DFT results

* zirconium tantalum germanide Zr2TaGe6 (space group C222): PET-MAD-S 1.6 (machine-learned potential) formation energy -0.42 eV per atom
* zirconium titanium selenide Zr2TiSe6 (space group P-31m), sheet, 1L: DFT (LDA) (remark: doubtful: it includes the strain energy of another functional's geometry) formation energy -1.23 eV per atom
* alpha-ZrSi (space group Pnma): SevenNet-l3i5 (machine-learned potential) formation energy -0.93 eV per atom [experiment: formation enthalpy = -37 kcal/mol (FeB type, 298 K)]
* Cu4AuHgSb2S8 (space group Amm2): DFT-r2SCAN formation energy -0.20 eV per atom
* VPdTe4 (space group Cm), sheet, 1 layer: HSE06+D3(BJ) (remark: doubtful: it includes the strain energy of another functional's geometry) formation energy -0.16 eV per atom
* intermetallic Au4In5Sn3 (space group I-42m): MS-B86bl (remark: doubtful: it includes the strain energy of another functional's geometry) formation energy -0.27 eV per atom
* wolframite-type GaTaO4 (space group P2/c): SevenNet-l3i5+D3(BJ) (machine-learned potential) formation energy -2.46 eV per atom
* scandium arsenide Sc2As (space group P-62m): DFT-HSE06 (remark: doubtful: it includes the strain energy of another functional's geometry) formation energy -1.09 eV per atom
* In2MgSiO6 (space group I4/m): DFT-r2SCAN formation energy -2.23 eV per atom
* intermetallic Y2ScCu3 (space group P4/mmm): r2SCAN+D3(BJ)-ATM formation energy -0.24 eV per atom
* Nb3HfC2N2 (space group Cm): DFT-PBEsol formation energy -1.04 eV per atom
* intermetallic Co6NiAgCu4 (space group Cm): MACE-MPA-0 (machine-learned potential) formation energy 0.18 eV per atom
* Y2Cu3Al2 (space group C2/m): DFT-HSE06 formation energy -0.38 eV per atom
* rubidium chromium vanadium chloride RbCrVCl6 (space group P312): DFT-HSE06 formation energy -1.77 eV per atom
* hafnium cobalt copper germanide Hf2CoCuGe2 (space group P3m1): PET-OMat-S (machine-learned potential) formation energy -0.57 eV per atom
* K2Pb2AsSb (space group P3m1): MACE-MPA-0 (machine-learned potential) formation energy -0.31 eV per atom
* ordered SnS0.5Se1.5 (space group P2/m): PET-OMAD-S+D3(BJ) (machine-learned potential) (remark: doubtful: it relaxed to a cell whose proportions differ from the given one's by over 8%) formation energy -0.42 eV per atom
* intermetallic La2Pd6Al (space group R-3m): MACE-MPA-0 (machine-learned potential) formation energy -0.88 eV per atom
* W3S5Te (space group Cm): r2SCAN+D3(BJ) formation energy -0.81 eV per atom
* cesium potassium chloride CsK2Cl3 (space group Immm): optPBE-vdW (remark: doubtful: it includes the strain energy of another functional's geometry) formation energy -2.18 eV per atom
* strontium gold zinc silicide SrAuZnSi2 (space group I-4m2): N12 (remark: doubtful: it includes the strain energy of another functional's geometry) formation energy -0.41 eV per atom
* Mg4Ba4As3PO2 (space group Amm2): DFT-PBEsol formation energy -1.46 eV per atom
* Cu2O (space group Cmcm): r2SCAN+rVV10 formation energy -0.39 eV per atom [experiment: Cu2O (cubic, Pn-3m): formation enthalpy = -166.7 kJ/mol, or -0.5759 eV/atom (298 K)]
* CoAuAgSn2 (space group P3m1): DFT-r2SCAN formation energy 0.16 eV per atom
* intermetallic Pt2Ag (space group P2_1/m): DFT-r2SCAN formation energy -0.01 eV per atom
* BaAuAgGe2 (space group I-4m2): DFT-PBEsol formation energy -0.47 eV per atom
* In3AgP2Te2 (space group P-4m2): r2SCAN+rVV10 formation energy -0.31 eV per atom
* intermetallic CuNi5Ag6Al4 (space group Fmm2): DFT-PBEsol formation energy -0.12 eV per atom
* Co8N (space group Fm-3m): MACE-MPA-0 (machine-learned potential) formation energy 0.07 eV per atom
* W2Fe3V3Zr2Hf2 (space group R3m): MACE-MPA-0 (machine-learned potential) formation energy -0.12 eV per atom
* intermetallic Sr2AgZn (space group Amm2): DFT-PBEsol formation energy -0.23 eV per atom
* AlGa2N2As (space group Imm2): DFT-PBEsol formation energy -0.38 eV per atom